Within EV93, C12H12N2Te2 (No. 2) (remark: doubtful: the cell may not be fully relaxed) is found to have a theoretical band gap E_g of 1.61 eV. Within PBEsol, NiIrMnV (No. 47) (lattice parameters set to VMnIrRh values) (remark: doubtful) is found to have a theoretical band gap E_g of 0.00 eV. Within HISS, Ta2Se3 (No. 11) (+1.5% biaxial strain in (100), no Poisson relaxation) is found to have a theoretical band gap E_g of 0.00 eV. AlTa5 (No. 12) (at 3 GPa) was studied in HSE06, where its theoretical band gap E_g equals 0.00 eV. Within SCAN0, SnBa6O8 (No. 225) (+3% biaxial strain in (001), no Poisson relaxation) is found to have a theoretical band gap E_g of 3.58 eV. SrCaIr2Al6 (Amm2) was studied in M11-L, where its theoretical band gap E_g equals 0.00 eV. CsGaCdCl6 (P312) was studied in GW (G0W0@r2SCAN), where its theoretical band gap E_g equals 6.51 eV. Within PBEsol+D3(BJ), ordered LiMg0.5Cd0.5As (No. 115) is found to have a theoretical band gap E_g of 0.94 eV. Within LDA, MoTaCr2C4 (No. 25) (under uniaxial strain of +1.5% in the [010] direction, other dimensions fixed) is found to have a theoretical band gap E_g of 0.00 eV. A sheet of USbAsO6 (+3% biaxial strain in its plane) was studied in PBEsol, where its theoretical band gap E_g equals 2.04 eV. Within r2SCAN+rVV10, Ga2S2ClI (Pmm2) is found to have a theoretical band gap E_g of 0.95 eV. VNO5 (No. 129) was studied in DD-RSH-CAM, where its theoretical band gap E_g equals 4.19 eV. Al5InN6 (No. 156) (under biaxial strain of -1% in the (0001) plane) was studied in GLLB-SC, where its theoretical band gap E_g equals 2.56 eV. Within HSE06, MgC2 (No. 136) is found to have a theoretical band gap E_g of 3.79 eV. MoIn6O12 (No. 148) was studied in evGW0@r2SCAN, where its theoretical band gap E_g equals 3.35 eV. Within r2SCAN, Ga2Ti7O6 (No. 12) is found to have a theoretical band gap E_g of 0.00 eV. BeZnSeTe (Ima2) was studied in HISS, where its theoretical band gap E_g equals 2.75 eV. PbAl8 (No. 139) (lattice parameters set to Al8Ge values) was studied in SCAN+rVV10, where its theoretical band gap E_g equals 0.00 eV. Al3In4P4Sb3 (No. 160) was studied in HSE06, where its theoretical band gap E_g equals 0.25 eV. Within HSEsol, AgCr3Se8 (No. 12) (in the ferromagnetic phase) is found to have a theoretical band gap E_g of 0.00 eV. Ni7Co2Fe3 (No. 5) (under biaxial strain of +2% in the (001) plane) was studied in HSE06, where its theoretical band gap E_g equals 0.00 eV. NiCs2Br5 (No. 123) was studied in HSE06, where its theoretical band gap E_g equals 1.10 eV. Al4FeSc2Ge2 (No. 139) was studied in HSE06, where its theoretical band gap E_g equals 0.00 eV. Within AK13, Sn2GeZnSe4 (Pm) is found to have a theoretical band gap E_g of 0.70 eV.